PBEsol gives Mg3V2O8 in R-3m a formation energy of -2.53 eV per atom. PBEsol gives Re_{Au} in NbAu2 in No. 191 (16.7% Re) a density of states within about 0.4 eV of the Fermi level of 0.803 states/eV per atom. optB86b-vdW gives the (110) surface of La8Ag2Al in C2/m (9.8 Å film) a theoretical band gap of 0.00 eV. PET-OMAD-S+D3(BJ) (machine-learned potential) gives Ga8Te5Se3 in No. 6 a volume of 26.1 Å³ per atom. r²SCAN gives Sn_{Ga}^0 in Mg3GaSn4 in No. 47 (32-atom cell, from the pure elements) a formation energy of 0.25 eV. PET-OMat-S (machine-learned potential) predicts that the (0 1 0) BeZnS2 surface in No. 8 (5.4 Å film) has a surface energy of 0.49 J/m². rMS-RPBEl predicts that the (0 0 1) Ti6C2O surface in No. 136 (13.7 Å film) has a work function of 2.99 eV. OFR2 predicts that P_{Si} (site 4 of 5) in Mo2Si5C7 in No. 160 (20% P) has a density of states within about 0.4 eV of the Fermi level of 0.279 states/eV per atom. PET-MAD-S 1.6 (machine-learned potential) predicts that Rb2PdF3Cl in No. 38 (remark: without LO-TO splitting) has a highest zone-center phonon of 503 cm⁻¹. PBEsol gives the (11-20) surface of PbSnSe2 in R-3m (4.3 Å film) an ionization energy of 4.73 eV. PBEsol predicts that V_{Hf}^0 (site 2 of 2) in Hf3Co2Ni2Si5 in No. 25 (24-atom cell) has a density of states within about 0.4 eV of the Fermi level of 0.580 states/eV per atom, a spin polarisation near the Fermi level of -0.63 %, a net spin moment of the cell of 1.47 μB and a largest spin moment on one atom of 0.681 μB. GFN1-xTB (tight binding) predicts that V_{Ge}^0 (site 9 of 11) in SnGe11 in No. 6 (24-atom cell) has a density of states within about 0.4 eV of the Fermi level of 0.330 states/eV per atom. r²SCAN predicts that Sn_{Fe} in cubic perovskite SrFeO3 (1 in 7) has a density of states within about 0.4 eV of the Fermi level of 0.122 states/eV per atom, a spin polarisation near the Fermi level of 17.65 %, a net spin moment of the cell of 24 μB and a largest spin moment on one atom of 3.305 μB. r²SCAN predicts that Mg_{Pb} in alpha-PbO2 in No. 60 (12.5% Mg) has a net spin moment of the cell of 2.031 μB and a largest spin moment on one atom of 0.435 μB. r²SCAN gives V_{Ti}^0 (site 2 of 3) in HfTi6SiC4 in No. 187 (48-atom cell) a mean outward shift of the defect site's first shell of neighbours of 0.056 Å and a largest shift of a host atom of 0.080 Å. HSE06 gives Ta17CuN18 in R3m a density of states within about 0.4 eV of the Fermi level of 0.148 states/eV per atom. PBEsol predicts that RbKMgH4 in I4mm (remark: without LO-TO splitting) has a highest zone-center phonon of 1116 cm⁻¹. SCAN gives BN in No. 216 a median energy of the optical transitions of 12.98 eV. PBEsol predicts that Zr4Ta2NiGe2 in No. 38 has a density of states within about 0.4 eV of the Fermi level of 0.736 states/eV per atom and an energy of mixing from Zr6NiGe2 and Ta6NiGe2 in the P-62m structure of 72 meV/atom. HSE06 gives O_{i}^0 in ScBiRu2O6 in No. 146 (30-atom cell, from the pure elements) (remark: doubtful: it includes the strain energy of another functional's geometry) a formation energy of 0.60 eV. PBEsol gives MgCdZn4S6 in No. 8 a density of 3.964 g/cm³, a mean distance to the nearest neighbour of 2.349 Å, a lattice constant a of 6.723 Å, a lattice constant b of 11.64 Å, a lattice constant c of 6.322 Å and a β of the conventional cell of 90.05 °. HSE06+D3(BJ) gives SnP2O6F2 in No. 147 a theoretical widest gap near the Fermi level of 6.635 eV and a theoretical gap between filled and empty levels of 6.635 eV. PBEsol predicts that a thin film exposing the (100) face of Hf5In2 (about 13 Å thick ({211} on the underlying cubic axes), with Sc for the outermost Hf) has a density of states within about 0.2 eV of the Fermi level of 1.170 states/eV per atom. PET-OMat-S (machine-learned potential) predicts that V_{Si}^0 (6-fold site) in HfIr6Si4 in No. 187 (33-atom cell, from the pure elements) has a formation energy of 3.16 eV. MS0 predicts that Hg2Zn3S2Te3 in Imm2 (remark: doubtful: it includes the strain energy of another functional's geometry) has a formation energy of -0.39 eV per atom. r²SCAN gives ZrInN2 in No. 129 a lattice constant a of 3.233 Å, a lattice constant c of 9.487 Å, a density of 7.837 g/cm³, a mean distance to the nearest neighbour of 2.288 Å and a mean distance from Zr to its 6 nearest neighbours of 2.321 Å. r²SCAN predicts that Sb_{Si} in Co3Si2 in No. 164 (1 in 12) has a density of states within about 0.4 eV of the Fermi level of 0.380 states/eV per atom. r²SCAN gives IrRhCoAl3 in No. 99 a lattice constant a of 2.948 Å and a lattice constant c of 8.759 Å. PBEsol predicts that the (010) surface of GdNbO4 in C2/c (11.0 Å film) has an electron affinity of 4.30 eV. PBEsol gives As_{Ge} in GeSi7 in No. 13 (1 in 4) a substitution energy of 0.37 eV. vdW-DF2 gives Vac_{V}^0 in SrBiVO5 in No. 2 (32-atom cell, from the pure elements) (remark: doubtful: it includes the strain energy of another functional's geometry) a formation energy of 12.17 eV. HSE06 predicts that the (0 0 1) MgZr surface in No. 129 (9.5 Å film) has a work function of 3.14 eV.